Calculated properties

When Sb_Sn in Ta₂RuPtSn₂ [I4̄2d, no. 122] (in the growth that favours it most) is calculated with r2SCAN with HSE06 band edges (remark: further charges may be stable), the energy of formation for net charge +1 with the electron chemical potential at the VBM is -0.63 eV and the energy of formation for net charge 0 with the electron chemical potential at the VBM is 0.81 eV. We ran r2SCAN+rVV10 with HSE06 band edges on Ni_W in 2H-tungsten disulfide [P6₃/mmc, no. 194] (in the growth that favours it most) and found that its energy of formation for net charge +2 with the electron chemical potential at the VBM is 3.57 eV, its energy of formation for net charge +1 with the electron chemical potential at the VBM is 3.12 eV, its energy of formation for net charge 0 with the electron chemical potential at the VBM is 3.08 eV, its energy of formation for net charge -1 with the electron chemical potential at the VBM is 3.78 eV, its energy of formation for net charge -2 with the electron chemical potential at the VBM is 5.08 eV and its energy of formation for net charge -3 with the electron chemical potential at the VBM is 6.96 eV.